Computed values

## aqueous oxidation of the Si-H bond of Si(SiH₃)₂(OH)-H (a cluster model of silicon) by H₂O₂ with NH₃, explicit solvation +3 H2O, 1 M etchant, components pre-bound, alternative to the lowest path located, one-step oxidation
r2SCAN-D4/SMD//B3LYP-D4 results
remark: this method missed its lab check
activation free energy at 25 °C (largest rise from the reactants or any earlier minimum): 47.4 kJ mol⁻¹

## H₂O₂/HF oxidation of the Ge-H bond in the germanium cluster model Ge(GeH₃)₃-H, in water, microsolvated by 3 additional waters, 1 M etchant with its components preassociated, oxidation in a single step
ωB97M-V/C-PCM//B3LYP-D4 results
remark: this method missed its lab check; B3LYP-D4 and ωB97M-V disagree, so the saddle may be misplaced; probably too high, as this functional overestimates saddles with a long O-O bond; ωB97M-V's barriers for Ge and SiGe are far above those from measured etch rates
activation free energy at 25 °C (largest rise from the reactants or any earlier minimum): 155.9 kJ mol⁻¹
base-10 logarithm of the per-bond Eyring rate in s⁻¹ at 25 °C and a pre-associated etchant concentration of 1 mol L⁻¹: -14.5

## H₂PO₄⁻-mediated Si–N bond breaking in the Si(NHSiH₃)(OH)₂-NHSiH₃ cluster model of silicon nitride in water, 3 extra explicit H2O, [etchant] = 1 M, associative pathway
r2SCAN-D4/SMD//B3LYP-D4 results
remark: this method missed its lab check; ωB97M-V's Si-N barriers are far below those from measured etch rates
activation free energy at 25 °C (largest rise from the reactants or any earlier minimum): 50.8 kJ mol⁻¹
log10(k_Eyring/s⁻¹) per bond at 25 °C with 1 mol/L etchant: 3.9

## Si-H bond oxidation by HO₂⁻ in water (Si cluster model Si(SiH₃)F₂-H), 1 M etchant, +3 explicit H2O, multi-step oxidation
r2SCAN-D4/SMD//B3LYP-D4 results
remark: this method missed its lab check
activation free energy at 25 °C (largest rise from the reactants or any earlier minimum): 65.1 kJ mol⁻¹
log10(k_Eyring/s⁻¹) per bond at 25 °C with 1 mol/L etchant: 1.4

## oxidation of the Si-H bond in the SiGe cluster model Si(GeH₃)₃-H by aqueous peracetic acid, pathway other than the lowest located, oxidation via two or more elementary steps, 3 additional waters treated explicitly, 1 molar etchant
LC-ωPBE-D3(BJ)/SMD//B3LYP-D4 results
remark: this method missed its lab check
activation free energy at 25 °C (largest rise from the reactants or any earlier minimum): 164.3 kJ mol⁻¹

## neutral Ge–Si bond hydrolysis in GeH₂F–SiH₃ (SiGe cluster model) in water, pure water, 3 explicit water molecules added, associative alternative to the lowest pathway identified
ωB97M-V/SMD//B3LYP-D4 results
remark: this method missed its lab check; rough, as a constrained structure stands in for a saddle; ωB97M-V's barriers for Ge and SiGe are far above those from measured etch rates
activation free energy at 25 °C (largest rise from the reactants or any earlier minimum): 168.4 kJ mol⁻¹

## wet-etch step in which aqueous F⁻ breaks the Y-O bond of the Y₂O₃ cluster model Y(OH)₂(H₂O)-OY(OH)₂(H₂O), with 3 extra explicit water molecules and 1 M etchant, route where the new group first attaches to the metal
r2SCAN-D4/SMD//B3LYP-D4 results
remark: this method missed its lab check; rough, as its top isn't a saddle; the metal has fewer neighbors than in many solids, so may react far more easily than its film; the metal may hold too few waters; ωB97M-V's barriers on metals are below measured ones; forms with a further bridge, which can be much lower, were left out
activation free energy at 25 °C (largest rise from the reactants or any earlier minimum): 29.4 kJ mol⁻¹
log10(k_Eyring/s⁻¹) per bond at 25 °C with 1 mol/L etchant: 7.6

## scission of the Si-O bond of Si(OH)₃-OSi(CH₃)₃ by water in aqueous medium, with Si(OH)₃-OSi(CH₃)₃ a cluster model of a silylated oxide or low-k film, associative pathway in pure water, 3 extra explicit H2O
r2SCAN-D4/SMD//B3LYP-D4 results
remark: this method missed its lab check
activation free energy at 25 °C (largest rise from the reactants or any earlier minimum): 85.1 kJ mol⁻¹
log10 of the Eyring rate constant per bond (s⁻¹) in pure water at 25 °C: -2.1

## the aqueous cleavage of the Ge-Si bond of GeH2(OH)-SiH3 (a cluster model of SiGe) by acid hydrolysis with H3O⁺, 3 further explicit waters, etchant at 1 mol/L, direct path with no adduct
LC-ωPBE-D3(BJ)/SMD//B3LYP-D4 results
remark: this method missed its lab check; probably too high, as the hydronium must stay beside the bond; ωB97M-V's barriers for Ge and SiGe are far above those from measured etch rates
activation free energy at 25 °C (largest rise from the reactants or any earlier minimum): 209.5 kJ mol⁻¹
log10(k_Eyring/s⁻¹) per bond at 25 °C with 1 mol/L etchant: -23.9

## SiF₃-SiH₃ + HF₂⁻ + NH₄⁺ (aqueous Si–Si cleavage, Si cluster model), associative alternative to the most favorable pathway found, 1 M etchant as a preformed complex, 3 added explicit waters
DLPNO-CCSD(T)/CBS//B3LYP-D4 plus ωB97M-V/SMD solvation results
remark: this method missed its lab check
activation free energy at 25 °C (largest rise from the reactants or any earlier minimum): 68.1 kJ mol⁻¹

## Si–N bond cleavage by F⁻ in the silicon nitride cluster model SiF₃-NHSiH₃ in aqueous solution, 4 extra explicit H2O, [etchant] = 1 M, associative pathway
r2SCAN-D4/SMD//B3LYP-D4 results
remark: this method missed its lab check; ωB97M-V's Si-N barriers are far below those from measured etch rates
activation free energy at 25 °C (largest rise from the reactants or any earlier minimum): 34.9 kJ mol⁻¹
log10(k_Eyring/s⁻¹) per bond at 25 °C with 1 mol/L etchant: 6.7

## Si-Si bond oxidation by H₂O₂ in water (silicon cluster model Si(OH)₃-SiH₂SiH₃), 1 M etchant, +3 explicit H2O, multi-step oxidation
ωB97M-V/C-PCM//B3LYP-D4 results
remark: this method missed its lab check
activation free energy at 25 °C (largest rise from the reactants or any earlier minimum): 109.2 kJ mol⁻¹
log10(k_Eyring/s⁻¹) per bond at 25 °C with 1 mol/L etchant: -6.3

## Ge-N scission by HF at an oxidized Ge nitride surface (aqueous, cluster model GeF₃-NH₂), 3 added explicit waters, c(etchant) = 1 mol/L, associative path instead of the lowest path located
DLPNO-CCSD(T)/CBS//B3LYP-D4 plus ωB97M-V/SMD solvation results
remark: this method missed its lab check
activation free energy at 25 °C (largest rise from the reactants or any earlier minimum): 93.4 kJ mol⁻¹

## two-HF cleavage of the Si–C bond of Si(OH)F₂–CH₂SiH₃ in aqueous solution, a cluster model of either SiC or SiCO, explicit solvation by 3 extra waters, 1 molar etchant in preassociated form, associative channel
DLPNO-CCSD(T)/CBS//B3LYP-D4 plus ωB97M-V/SMD solvation results
remark: this method missed its lab check; B3LYP-D4 and ωB97M-V disagree, so the saddle may be misplaced
activation free energy at 25 °C (largest rise from the reactants or any earlier minimum): 143.4 kJ mol⁻¹
base-10 logarithm of the per-bond Eyring rate in s⁻¹ at 25 °C and a pre-associated etchant concentration of 1 mol L⁻¹: -12.3

## aqueous-phase Si–C bond cleavage by H2O in a Si(OH)₃-CH₃ cluster model of low-k organosilicate glass, direct reaction in pure water with no adduct, 6 more waters included explicitly, alternative to the lowest route found
r2SCAN-D4/SMD//B3LYP-D4 results
remark: this method missed its lab check
activation free energy at 25 °C (largest rise from the reactants or any earlier minimum): 184.2 kJ mol⁻¹

## aqueous-phase Si-O bond-breaking reaction between the HF₂⁻ anion and Si(OH)F₂-OH, 3 extra explicit H2O, [etchant] = 1 M, associative pathway
LC-ωPBE-D3(BJ)/SMD//B3LYP-D4 results
remark: this method missed its lab check
activation free energy at 25 °C (largest rise from the reactants or any earlier minimum): 31.4 kJ mol⁻¹
log10(k_Eyring/s⁻¹) per bond at 25 °C with 1 mol/L etchant: 7.3

## wet-etch step in which OH⁻(aq) cleaves the Si-Si bond of SiH₃-SiH₃ (cluster model of Si), 2 extra explicit H2O, [etchant] = 1 M, associative pathway
DLPNO-CCSD(T)/CBS//B3LYP-D4 plus ωB97M-V/SMD solvation results
remark: this method missed its lab check
activation free energy at 25 °C (largest rise from the reactants or any earlier minimum): 42.2 kJ mol⁻¹
log10(k_Eyring/s⁻¹) per bond at 25 °C with 1 mol/L etchant: 5.4

## OH⁻-mediated In–As bond scission in the InAs model cluster In(OH)₂(H₂O)-AsH₂ in water, 6 additional explicit waters, 1 M etchant, alternative (not the lowest) path, hydrolysis
LC-ωPBE-D3(BJ)/SMD//B3LYP-D4 results
remark: this method missed its lab check; the vibrations don't confirm a saddle; the metal has fewer neighbors than in many solids, so may react far more easily than its film; the metal may hold too few waters; ωB97M-V's barriers on metals are below measured ones
activation free energy at 25 °C (largest rise from the reactants or any earlier minimum): 111.1 kJ mol⁻¹

## the aqueous cleavage of the Si-N bond of Si(NH2)(OH)2-NHSiH3 (a cluster model of silicon nitride) by OH⁻ with N(CH3)4⁺, 3 further explicit waters, etchant at 1 mol/L, its parts already together, an alternative to the lowest path found, associative path
ωB97M-V/SMD//B3LYP-D4 results
remark: this method missed its lab check; ωB97M-V's Si-N barriers are far below those from measured etch rates
activation free energy at 25 °C (largest rise from the reactants or any earlier minimum): 62.6 kJ mol⁻¹

## Ge–O bond cleavage in the germanium silicate cluster model GeF₃–OSi(OH)₃ by aqueous H₂O₂ with the reagent's O–O bond left intact, 3 extra explicit H2O, [etchant] = 1 M, associative pathway
PBE0-D3(BJ)/SMD//B3LYP-D4 results
remark: this method missed its lab check; counts from a minimum that may not be reached
free energy of activation ΔG_act (25 °C, max. rise from reactants or any prior minimum, even off-path): 42.8 kJ mol⁻¹
log10(k_Eyring/s⁻¹) per bond at 25 °C with 1 mol/L etchant: 5.3

## the aqueous cleavage of the Si-N bond of SiF3-N(CH3)SiH3 (a cluster model of SiCN) by HF2⁻, 3 further explicit waters, etchant at 1 mol/L, associative path
PBE0-D3(BJ)/SMD//B3LYP-D4 results
remark: this method missed its lab check; ωB97M-V's Si-N barriers are far below those from measured etch rates
activation free energy at 25 °C (largest rise from the reactants or any earlier minimum): 38.6 kJ mol⁻¹
log10(k_Eyring/s⁻¹) per bond at 25 °C with 1 mol/L etchant: 6.0

## reaction of water with Si(SiH₃)₃-F (a cluster model for silicon previously etched with a halogen) that breaks the Si-F bond in aqueous solution, associative pathway in pure water, 2 extra explicit H2O
ωB97M-V/SMD//B3LYP-D4 results
remark: this method missed its lab check
activation free energy at 25 °C (largest rise from the reactants or any earlier minimum): 81.7 kJ mol⁻¹
log10 of the Eyring rate constant per bond (s⁻¹) in pure water at 25 °C: -1.5